| compound | space group | system | functional | remark | result |
|---|---|---|---|---|---|
| Au₄InGeSb₂ | Fmmm | - | r2SCAN | - | gold 5d density of states at the Fermi energy per eV per gold atom 0.12; indium 5s density of states at the Fermi energy per eV per indium atom 0.15; indium 5p density of states at the Fermi energy per eV per indium atom 0.42; germanium 4s density of states at the Fermi energy per eV per germanium atom 0.054; germanium 4p density of states at the Fermi energy per eV per germanium atom 0.93; antimony 5s density of states at the Fermi energy per eV per antimony atom 0.046 |
| PdGeAs₄ | P2₁/c | - | r2SCAN | - | dNN(As–As) 2.39 Å; shortest Pd–As distance 2.51 Å; shortest Ge–As distance 2.61 Å |
| Ac2ONBr | I-4m2 | - | r2SCAN+rVV10 | - | formation energy relative to the convex hull 15 meV per atom; atomisation energy per atom 5.90 eV atom⁻¹; ρ_calc 7.64 g/cc; formation energy with SOC -2.532 eV atom⁻¹ |
| Cs₂RbYBr₆ | P2₁/c | - | r2SCAN+rVV10 | - | electron density-of-states effective mass 3.6 m0; effective density of states in the conduction band at 300 K 1.7e+20 cm⁻³; energy difference between the first and second conduction bands 0.00 eV; hole effective mass 17 m0; effective hole mass for density of states calculations 15 m0; effective density of states at the valence band edge at 300 K 1.5e+21 cm⁻³ |
| Sr3Ru2Ge7 | Cmmm | - | r2SCAN | - | EFG Vzz (Ru) -3.23 ×10²¹ V/m²; asymmetry parameter of the electric field gradient at Ru 0.11; magnitude of e²qQ/h at the Ru site 35.9 MHz; maximum ruthenium nuclear quadrupole resonance (NQR) frequency 10.7 MHz |
| Sc₄PdZn₂In | R-3m | - | r2SCAN | - | interband part of Im ε(ω) at a photon energy of 0.5 eV 67; interband part of Im ε(ω) at a photon energy of 0.75 eV 20; interband part of Im ε(ω) at a photon energy of 1 eV 14; interband part of Im ε(ω) at a photon energy of 1.25 eV 16; interband part of Im ε(ω) at a photon energy of 1.5 eV 16; interband part of Im ε(ω) at a photon energy of 2 eV 14 |
| Au₂In₃Al | P-4m2 | - | r2SCAN | - | Al 3p PDOS per atom integrated over occupied states 2.1; centroid of the occupied Al 3p PDOS (EF = 0) -3.68 eV |
| U₃MnSb₅ | P6₃/mcm | 121Sb Mössbauer effect | r2SCAN | - | site-averaged isomer shift δIS (rel. to InSb) 0.45 mm/s |
| Cr₂Fe₃Ge₂ | R3m | - | r2SCAN | metallic, and in good metals electrons carry most of the heat | K/G 2.07; P-wave velocity VP 5.07 km/s; vt 2.75 km/s; average speed of sound 3.07 km/s; Debye temperature θD 385 K; lower limit of lattice thermal conductivity 1.0 W/(m·K) |
| K6U5O15(AsO4)2 | P21/c | - | HSE06 | - | calculated min. direct gap 3.85 eV; calculated energy gap including spin-orbit interaction 3.43 eV |
| Sr2GdTaO6 | P21/c | - | r2SCAN | - | formation energy relative to the convex hull 0.0 meV per atom; atomisation energy per atom 6.68 eV atom⁻¹; ρ_calc 7.05 g/cc; formation energy with SOC -3.417 eV atom⁻¹ |
| GeVSe₃ | P-1 | - | r2SCAN+rVV10 shifted to the HSE06 gap | - | refractive index at 589 nm in a direction 51° from the a axis 3.45; index of refraction at 589 nm along a principal axis tilted 23° from b 3.69; refractive index (589 nm, nearly ⊥ ab plane) 3.78 |
| MgIrGa | P-6m2 | - | r2SCAN | - | interband part of Im ε(ω) at a photon energy of 0.5 eV 0.72; interband part of Im ε(ω) at a photon energy of 0.75 eV 0.36; interband part of Im ε(ω) at a photon energy of 1 eV 1.9; interband part of Im ε(ω) at a photon energy of 1.25 eV 14; interband part of Im ε(ω) at a photon energy of 1.5 eV 17; interband part of Im ε(ω) at a photon energy of 2 eV 14 |
| NiGe | C2/m | - | r2SCAN | - | CIE 1976 lightness 78; redness (a*) -1; yellowness (b*) 8; colour coordinate C* (CIELAB) 8 |
| TiCoNiIn | F-43m | - | r2SCAN | - | interband part of Im ε(ω) at a photon energy of 0.5 eV 11; interband part of Im ε(ω) at a photon energy of 0.75 eV 11; interband part of Im ε(ω) at a photon energy of 1 eV 17; interband part of Im ε(ω) at a photon energy of 1.25 eV 20; interband part of Im ε(ω) at a photon energy of 1.5 eV 25; interband part of Im ε(ω) at a photon energy of 2 eV 22 |
| CaAu9Bi2 | R-3m | - | r2SCAN | - | EFG Vzz (Ca) 1.86 ×10²¹ V/m²; asymmetry parameter of the electric field gradient at Ca 0.00; magnitude of e²qQ/h at the Ca site 1.83 MHz; maximum calcium nuclear quadrupole resonance (NQR) frequency 0.393 MHz; EFG Vzz (Bi) -5.10 ×10²¹ V/m²; asymmetry parameter of the electric field gradient at Bi 0.00 |
| Cs2Ba3Cu2Sb2S10 | C2/m | - | r2SCAN+rVV10 | - | formation energy relative to the convex hull 0.0 meV per atom; atomisation energy per atom 4.05 eV atom⁻¹; ρ_calc 4.55 g/cc; formation energy with SOC -1.266 eV atom⁻¹ |
| CaHfBi | P4/nmm | - | r2SCAN+rVV10 | - | calculated energy gap including spin-orbit interaction 0.00 eV |
| Ba3WN3 | P63/m | - | r2SCAN+rVV10 | - | mean atomic volume 24.1 Å³/atom |
| ScMg3 | Fm-3m | - | r2SCAN | - | reflectance at a wavelength of 450 nm 57 %; reflectance at a wavelength of 550 nm 57 %; reflectance at a wavelength of 633 nm 66 %; reflectance at a wavelength of 650 nm 65 % |
| Rb2GdCl5 | Pnma | - | r2SCAN+rVV10 | - | magnitude of e²qQ/h at the Gd site 268 MHz; maximum gadolinium nuclear quadrupole resonance (NQR) frequency 134 MHz |
| SrP | P-62m | - | r2SCAN+rVV10 shifted to the HSE06 gap | - | RI (long-wavelength limit) 2.60; ε_inf 6.77; index of refraction n for 589 nm light 3.10; optical birefringence (λ → ∞) 0.463; birefringence (λ = 589 nm) 0.932; E_onset (direct absorption, α = 1/μm) 1.90 eV |
| K6IrF12 | R-3 | - | r2SCAN | - | shortest Ir–F distance 1.89 Å; shortest K–F distance 2.51 Å |
| LaRh₂Al₅ | Immm | - | r2SCAN | - | second-order elastic constant C44 41.8 GPa; second-order elastic constant C55 41.7 GPa; second-order elastic constant C66 67.0 GPa |